compound  system  theory  remark  Zn 1s XPS binding energy shift (initial-state approximation) referenced to the mean of all Zn sites in the defect-free film [eV]  change in the atom's initial-state Zn 1s binding energy on introducing the defect [eV]
amorphous GaZnO_x (Ga/Zn = 1/5)  Zn atom (bonded to 4 O; 3.63 Å from the defect) at an O vacancy holding one H (charge +1; as H on metal; the missing O was bonded to 1 Ga and 2 Zn; nearest metals Zn at 1.7 Å, Zn at 1.8 Å, Ga at 2.9 Å, Zn at 3.0 Å and Zn at 3.5 Å)  r2SCAN  not checked against measurements; a learned potential made the glass; without the cell's charged background, about 0.2 eV higher per unit of positive charge; with the core hole its sign may differ  0.15  0.24